{"compound": "monoclinic SiO2", "space_group": "#5", "system": "point defect Ag_Si (site 2 of 3), substituted fraction x = 1/8", "method": "DFT (PBEsol)", "net spin magnetisation per cell [μ_B]": 1, "maximum spin magnetic moment on a single atom [μ_B]": 0.164}
{"compound": "triclinic AlGa3As2P2", "space_group": "#1", "system": "point defect Pb_Ga (site 3 of 3), substituted fraction x = 1/12", "method": "DFT (LDA)", "remark": "doubtful: the moment doesn't fit the electron count, so bands are partly filled on this k-mesh", "net spin magnetisation per cell [μ_B]": 0.543, "maximum spin magnetic moment on a single atom [μ_B]": 0.108}
{"compound": "monoclinic InAl7P6As2", "space_group": "#5", "system": "point defect Ru_Al (site 4 of 4), substituted fraction x = 1/14", "method": "DFT (r2SCAN)", "remark": "doubtful", "net spin magnetisation per cell [μ_B]": 1, "maximum spin magnetic moment on a single atom [μ_B]": 0.472}
{"compound": "monoclinic Ti3HfO8", "space_group": "#10", "system": "point defect Ta_Ti (site 1 of 2), substituted fraction x = 1/6", "method": "DFT (PBE)", "remark": "doubtful", "net spin magnetisation per cell [μ_B]": 0.038, "maximum spin magnetic moment on a single atom [μ_B]": 0.051}
{"compound": "rhombohedral Sc4C3", "space_group": "#166", "system": "point defect N_C (6-fold site), dopant: N, 16.7%", "method": "DFT (LDA)", "remark": "doubtful", "net spin magnetisation per cell [μ_B]": 0.320, "maximum spin magnetic moment on a single atom [μ_B]": 0.053}
{"compound": "bridgmanite (MgSiO3)", "system": "point defect v_Mg⁰, 40-atom simulation cell", "method": "PBEsol+D3", "net spin magnetisation per cell [μ_B]": 2, "maximum spin magnetic moment on a single atom [μ_B]": 0.274}
{"compound": "hexagonal MoSSe", "space_group": "#187", "system": "point defect As_Se, substituted fraction x = 1/8", "method": "r2SCAN+rVV10", "remark": "doubtful: the moment doesn't fit the electron count, so bands are partly filled on this k-mesh", "net spin magnetisation per cell [μ_B]": 0.875, "maximum spin magnetic moment on a single atom [μ_B]": 0.128}
{"compound": "Rb4Pd3Ni3S8", "space_group": "C2", "system": "Cr substituting for Ni (site 3 of 3), 1 in 6", "method": "r2SCAN+rVV10", "net spin magnetisation per cell [μ_B]": 4, "maximum spin magnetic moment on a single atom [μ_B]": 3.219}
{"compound": "rhombohedral InAlGaScO6", "space_group": "#146", "system": "point defect Pb_Sc, substituted fraction x = 1/4", "method": "DFT (LDA)", "net spin magnetisation per cell [μ_B]": 0.926, "maximum spin magnetic moment on a single atom [μ_B]": 0.140}
{"compound": "GeBi2Te4", "system": "neutral Te-on-Bi antisite in a sheet, under +1% of biaxial strain in its plane, 28-atom cell", "method": "DFT (PBEsol)", "remark": "doubtful: the moment doesn't fit the electron count, so bands are partly filled on this k-mesh", "net spin magnetisation per cell [μ_B]": 0.556, "maximum spin magnetic moment on a single atom [μ_B]": 0.134}
{"compound": "hexagonal MoWS4", "space_group": "#187", "system": "point defect v_Mo⁰, 24-atom simulation cell", "method": "rev-vdW-DF2", "remark": "doubtful: the moment doesn't fit the electron count, so bands are partly filled on this k-mesh", "net spin magnetisation per cell [μ_B]": 1.816, "maximum spin magnetic moment on a single atom [μ_B]": 0.240}
{"compound": "orthorhombic Cr3LiO8", "space_group": "#58", "system": "point defect v_Cr⁰ (4-fold site), 48-atom simulation cell", "method": "DFT (PBEsol)", "remark": "not the ground state", "net spin magnetisation per cell [μ_B]": 6, "maximum spin magnetic moment on a single atom [μ_B]": 2.031}
{"compound": "trigonal Mg3Sb2", "system": "point defect v_Mg⁰ (6-fold site), 30-atom simulation cell", "method": "DFT (PBEsol)", "remark": "doubtful", "net spin magnetisation per cell [μ_B]": 0.137, "maximum spin magnetic moment on a single atom [μ_B]": 0.011}
{"compound": "monoclinic La4S3Te3", "space_group": "#8", "system": "point defect I_Te (site 3 of 3), substituted fraction x = 1/9", "method": "r2SCAN+D3(BJ)-ATM", "remark": "doubtful: the moment doesn't fit the electron count, so bands are partly filled on this k-mesh", "net spin magnetisation per cell [μ_B]": 0.722, "maximum spin magnetic moment on a single atom [μ_B]": 0.024}
{"compound": "tetragonal NiCoV2Si2", "space_group": "#115", "system": "point defect Va_Co⁰, 24-atom simulation cell", "method": "DFT (PBE)", "net spin magnetisation per cell [μ_B]": 0.000, "maximum spin magnetic moment on a single atom [μ_B]": 0.000}
{"compound": "BN", "system": "point defect C_N in a sheet, substituted fraction x = 1/16", "method": "DFT (PBEsol)", "net spin magnetisation per cell [μ_B]": 1, "maximum spin magnetic moment on a single atom [μ_B]": 0.213}
{"compound": "trigonal AlInN2", "space_group": "#156", "system": "point defect v_N⁰ (next to 1 Al and 3 In), biaxially strained by +1.6% in the (0001) plane (ordered-cell indices), supercell of 36 atoms", "method": "DFT (PBEsol)", "remark": "doubtful", "net spin magnetisation per cell [μ_B]": 0.368, "maximum spin magnetic moment on a single atom [μ_B]": 0.021}
{"compound": "orthorhombic WMoHO5", "space_group": "#44", "system": "widely separated impurity pair", "method": "DFT (PBE)", "remark": "doubtful", "net spin magnetisation per cell [μ_B]": 0.311, "maximum spin magnetic moment on a single atom [μ_B]": 0.055, "pair association energy (negative favors association) [eV]": 0.076}
{"compound": "trigonal SnGeSSe3", "space_group": "#156", "system": "point defect P_Se (site 3 of 3), substituted fraction x = 1/12", "method": "PBE+D3(BJ)", "remark": "doubtful", "net spin magnetisation per cell [μ_B]": 0.187, "maximum spin magnetic moment on a single atom [μ_B]": 0.040}
{"compound": "tetragonal Ca3BN3", "space_group": "#123", "system": "point defect Si_N (next to 1 B), substituted fraction x = 1/12", "method": "DFT (LDA)", "remark": "doubtful", "net spin magnetisation per cell [μ_B]": 0.224, "maximum spin magnetic moment on a single atom [μ_B]": 0.092}
{"compound": "rutile-type ZrO2", "system": "point defect v_Zr⁰, 24-atom simulation cell", "method": "DFT (PBEsol)", "net spin magnetisation per cell [μ_B]": 4, "maximum spin magnetic moment on a single atom [μ_B]": 0.948}
{"compound": "hexagonal SnMo3S8", "space_group": "#187", "system": "point defect Re_Mo (site 2 of 2), dopant: Re, 16.7%", "method": "vdW-DF", "remark": "doubtful", "net spin magnetisation per cell [μ_B]": 0.376, "maximum spin magnetic moment on a single atom [μ_B]": 0.326}
{"compound": "GaS", "system": "point defect As_S in a sheet, doped with 5.56% arsenic, biaxially strained in-plane by +1.2%", "method": "DFT (PBE)", "net spin magnetisation per cell [μ_B]": 1, "maximum spin magnetic moment on a single atom [μ_B]": 0.167}
{"compound": "willemite-II Si3N4", "space_group": "#220", "system": "point defect v_N⁰, 28-atom simulation cell", "method": "DFT (LDA)", "net spin magnetisation per cell [μ_B]": 0.982, "maximum spin magnetic moment on a single atom [μ_B]": 0.194}